DFT results

r²SCAN predicts that a F interstitial defect in NiSi64 (R-3m, #166) (remark: may include the filling of a band, with the framework broken) has an E_bind (single F interstitial) of 1.67 eV. r²SCAN gives a F interstitial defect in η-Ta2N3 (remark: with one N atom pushed out of its site, with the framework broken) an E_bind (single F interstitial) of 0.25 eV. r²SCAN gives a F interstitial defect in MgZr3N (Pm-3m, #221) an E_bind (single F interstitial) of 3.60 eV, a relaxation volume Ω_rel of an interstitial fluorine atom of 3.3 Å³ and a Δμ_tot of the cell upon incorporation of a single F atom of 0.00 μB. r²SCAN predicts that a F interstitial defect in Hf5Si3 (P63/mcm, #193) has an E_bind (single F interstitial) of 3.96 eV, a relaxation volume Ω_rel of an interstitial fluorine atom of 2.0 Å³ and a Δμ_tot of the cell upon incorporation of a single F atom of 0.00 μB. r²SCAN gives a F interstitial defect in Zr4MoC5 (R-3m, #166) (remark: with one C atom pushed out of its site, with the framework broken) an E_bind (single F interstitial) of 3.11 eV. r²SCAN gives a F interstitial defect in Mo5C2 (C2/c, #15) an E_bind (single F interstitial) of 0.16 eV, a relaxation volume Ω_rel of an interstitial fluorine atom of 10.4 Å³ and a Δμ_tot of the cell upon incorporation of a single F atom of 0.00 μB. r²SCAN gives interstitial F in ScRhAl5 (P4/mmm) an E_bind (single F interstitial) of 2.53 eV, a relaxation volume Ω_rel of an interstitial fluorine atom of 10.0 Å³ and a Δμ_tot of the cell upon incorporation of a single F atom of 0.00 μB. r²SCAN predicts that a F interstitial defect in ε-Ag3Sn (Pmmn, #59) has an E_bind (single F interstitial) of 1.90 eV, a relaxation volume Ω_rel of an interstitial fluorine atom of 18.5 Å³ and a Δμ_tot of the cell upon incorporation of a single F atom of 0.00 μB.